1. the reaction AlH(CH3)2* → Al(CH3)2* + H* on Al-terminated Al3Ta(110) precovered with 7.2 Br per nm², 1.4 nm² cell: harmonic transition-state theory on r2SCAN+rVV10//rev-vdW-DF2 (remark: the same calculation in rev-vdW-DF2 missed its lab check on clean surfaces' barriers; the surface itself rearranges; the layer rearranges into a lower form than its reference; the layer has a lower arrangement that the search missed; the barrier may be too high, as the path starts above the reactants' lowest state; the saddle has no imaginary mode on a rigid slab; counts from the reactant's rearranged layer; the top may be too high, as its layer is in a higher form than the reactant's; may include a further rebuilding of the surface) log10 k_fwd (s⁻¹) at 200 °C 2.0, log10 k_fwd (s⁻¹) at 300 °C 3.7, log10 k_fwd (s⁻¹) at 400 °C 4.9
2. amorphous Si2N2O with 1.7 NH2, 3.4 OH and 3.4 NH per nm², etch step (*N)(*O)2SiF + H2O(g) → (*N)(*O)SiF(OH) + *OH (H2O breaking the Si-O back bond), at the Si that starts bonded to F at 1.59, O at 1.62, O at 1.62 and N at 1.70 Å, whose 1.62 Å bond breaks, 1.18 nm² cell: r2SCAN+rVV10 (remark: this method missed its lab check on barriers; its edge-sharing tetrahedra may be unusually reactive; one patch of a glass that a learned potential made; one site of one small amorphous model; the surface is metastable, as it has a lower form) intrinsic activation barrier (referenced to the adsorbed reactants) 1.55 eV, transition-state energy relative to the separated reactants 0.71 eV, Ea,rev 0.94 eV
3. aqueous cleavage of the Ge-H bond of Ge(GeH3)3-H (a cluster model of germanium) by HF with H3O⁺, microsolvated by 3 additional H2O, c(preassociated etchant) = 1 mol/L, direct path without an adduct: r2SCAN-D4/SMD//B3LYP-D4 (remark: this method missed its lab check) ΔG of the reactant complex vs. separated reactants (25 °C) 25.8 kJ/mol, Gibbs free energy of activation for Ge–F bond formation, Ge–H bond cleavage and 3 H transfers at 25 °C relative to the separated reactants 124.2 kJ/mol, Gibbs energy ΔG of the post-reactive complex relative to the reactants at infinite separation (25 °C) 15.3 kJ/mol
4. surface reaction TiCl₂_ads → TiCl_ads + Cl_ads on Ti₅Si₃(0001), Si/Ti termination: r2SCAN+rVV10//rev-vdW-DF2 (remark: the same calculation in rev-vdW-DF2 missed its lab check; run without spin, with rev-vdW-DF2's change with spin added; the program warned about an electronic state) activation barrier relative to the adsorbed reactant 0.39 eV
5. gaseous HfCl(NH2), name: amidochlorohafnium: binary-encounter-Bethe (BEB) theory on G0W0 levels//ωB97X-D3(BJ) (remark: not checked against measurements; the spin-orbit correction may lower a closed shell slightly too much) Maxwell-averaged electron ionisation rate coefficient ⟨σv⟩ at Te = 2 eV 1.4e-15 m³/s, Maxwell-averaged electron ionisation rate coefficient ⟨σv⟩ at Te = 3 eV 6.8e-15 m³/s, Maxwell-averaged electron ionisation rate coefficient ⟨σv⟩ at Te = 5 eV 2.9e-14 m³/s, Maxwell-averaged electron ionisation rate coefficient ⟨σv⟩ at Te = 10 eV 1.1e-13 m³/s
6. interstitial O in amorphous In-Ga-Zn oxide (In:Ga:Zn = 4:2:3), at a site where it rests at charge 0 as a peroxide ion, with O bonded to In at 2.12 Å, In at 2.20 Å, In at 2.55 Å, and O bonded to Zn at 1.94 Å, In at 2.18 Å, Ga at 2.23 Å: r²SCAN (remark: a learned potential made the glass; not checked against measurements, and a related check on crystals missed; a single hole may be bound too weakly; one site in one model; includes a lasting rearrangement of the glass) (0/-1) charge transition level below the CBM 0.69 eV, (0/-1) charge transition level above the VBM 0.56 eV
7. CuAu-ordered GaAlAs2 in P-4m2, Pd on Ga's site, an ordered alloy, in the growth that favours it most, with chemical potentials relative to the elements of -0.75 eV for Pd and -0.76 eV for Ga: r2SCAN with HSE06 band edges (remark: not checked against measurements) defect formation energy ΔHD,q (q = +1, EF = EV) 1.94 eV, defect formation energy ΔHD,q (q = 0, EF = EV) 2.30 eV, defect formation energy ΔHD,q (q = -1, EF = EV) 3.07 eV, defect formation energy ΔHD,q (q = -2, EF = EV) 4.47 eV, defect formation energy ΔHD,q (q = -3, EF = EV) 6.38 eV, defect formation energy at mid-gap 2.15 eV
8. TiF₃ surface species on C54-TiSi₂(131) with Si and Ti in the outermost layer (axis lengths a < b < c): r2SCAN+rVV10//rev-vdW-DF2 (remark: the same calculation in rev-vdW-DF2 missed its lab check on binding energies) harmonic Gibbs free energy of adsorption at 10 Pa and 200 °C -2.78 eV, harmonic Gibbs free energy of adsorption at 10 Pa and 300 °C -2.51 eV, harmonic Gibbs free energy of adsorption at 10 Pa and 400 °C -2.24 eV